DFT results

HSE06 predicts that the BaPtSrZn (11-20) surface in R3m (8.9 Å thick) has a density of states within about 0.2 eV of the Fermi level of 0.401 states/eV per atom.
r2SCAN predicts that the half-Heusler HfRuSb (110) surface (8.8 Å thick) has a density of states within about 0.2 eV of the Fermi level of 0.953 states/eV per atom.
r2SCAN gives a (110)-oriented slab of Rh8W (around 11 Å thick, {100} surface in the parent cubic setting, substitutional Pt on the outermost Rh sites) a density of states within about 0.2 eV of the Fermi level of 0.861 states/eV per atom.
HISS predicts that HfInPd in P-62m has a density of states within about 0.2 eV of the Fermi level of 0.281 states/eV per atom.
HISS predicts that the (110) surface of Mn2As in F-43m (3.9 Å film) has a density of states within about 0.2 eV of the Fermi level of 0.209 states/eV per atom, a spin polarisation near the Fermi level of -38.20 % and a largest spin moment on one atom of 4.171 μB.
TASK predicts that Al6La2Pd in P-3m1 has a density of states within about 0.2 eV of the Fermi level of 0.506 states/eV per atom.
PBEsol predicts that the Ag2AuSr (11-20) surface in R3m (7.0 Å thick) has a density of states within about 0.2 eV of the Fermi level of 0.361 states/eV per atom.
HSE06 predicts that the BaCuGa2 (001) surface in Cmcm (7.1 Å thick) has a density of states within about 0.2 eV of the Fermi level of 0.674 states/eV per atom.
HSE12s predicts that Pd2Se6Te in P-31m has a density of states within about 0.2 eV of the Fermi level of 0.357 states/eV per atom.
HSE06 predicts that the CoW (11-20) surface in R-3m (5.4 Å thick) has a density of states within about 0.2 eV of the Fermi level of 0.418 states/eV per atom, a spin polarisation near the Fermi level of -22.99 % and a largest spin moment on one atom of 1.949 μB.
HSE06 gives a (010)-oriented slab of Au4HfSc (t_film ≈ 9 Å, surface ∥ parent {100}_tet, Hg replacing the outermost Au) a density of states within about 0.2 eV of the Fermi level of 0.380 states/eV per atom.
HISS predicts that the Ga5IrSc3 (10-10) surface in P-62m (11.4 Å thick) has a density of states within about 0.2 eV of the Fermi level of 0.294 states/eV per atom.
PBEsol predicts that the Hf4Ru5Y (110) surface in P4/mmm (6.9 Å thick) has a density of states within about 0.2 eV of the Fermi level of 0.910 states/eV per atom.
r2SCAN+SOC gives the Ba2Cd (110) surface in I4/mmm (17.8 Å thick) a density of states within about 0.2 eV of the Fermi level of 1.041 states/eV per atom.
HSE06 predicts that Co2NiAl3 in P4/mmm has a density of states within about 0.2 eV of the Fermi level of 0.321 states/eV per atom.
LDA predicts that the FeGa5Ru4 (110) surface in P4/mmm (8.4 Å thick) has a density of states within about 0.2 eV of the Fermi level of 0.919 states/eV per atom, a spin polarisation near the Fermi level of -4.48 % and a largest spin moment on one atom of 2.291 μB.
r2SCAN predicts that AgAu5 in Cmmm has a density of states within about 0.2 eV of the Fermi level of 0.276 states/eV per atom.
LDA predicts that the (11-20) surface of SrAl in R-3m (8.9 Å film) has a density of states within about 0.2 eV of the Fermi level of 1.062 states/eV per atom.
HSE06 predicts that the La2Mg5Y (110) surface in I4/mmm (5.2 Å thick) has a density of states within about 0.2 eV of the Fermi level of 0.624 states/eV per atom.
optB86b-vdW predicts that the Ge2Hf3SiTi3 (10-10) surface in P-62m (18.1 Å thick) has a density of states within about 0.2 eV of the Fermi level of 0.769 states/eV per atom.
r2SCAN predicts that a (10-10)-oriented slab of Au4Mg3Y2 (thickness: approx. 8 Å, indexing: ordered cell, substitution: Pd for outermost Au) has a density of states within about 0.2 eV of the Fermi level of 0.502 states/eV per atom.
r2SCAN predicts that the HfMoN2 (11-20) surface in P-6m2 (5.9 Å thick) has a density of states within about 0.2 eV of the Fermi level of 0.566 states/eV per atom.
rev-vdW-DF2 predicts that the CaInPdPt (110) surface in F-43m (7.1 Å thick) has a density of states within about 0.2 eV of the Fermi level of 0.441 states/eV per atom.
PBEsol predicts that BFeTa in P-62m has a density of states within about 0.2 eV of the Fermi level of 0.617 states/eV per atom.